Compound & Symmetry & Case & Theory & Result \\
\hline
Eu3Al2As4 (110) & C2/c & Eu-terminated, with As beneath & r2SCAN+rVV10 & outer atoms move out from slab middle (Eu) -0.16 Å \\
Sr3Sc2O5Te (102) & P4/mmm & terminated by half a layer of Sr, with O beneath, from the bulk band edges & r²SCAN & ionization potential 3.38 eV \\
Fe7SnN2 & P4/mmm & (101) surface, ending in half a plane of FeSn over Fe2N & r²SCAN & moment within spheres of topmost atoms (Fe) 2.87 μB \\
CdGa2SnAs4 & I-42m & Cd migration by the vacancy mechanism, charge: 2, path: the easiest & r2SCAN+rVV10 on a learned potential's paths & migration barrier 2.74 eV \\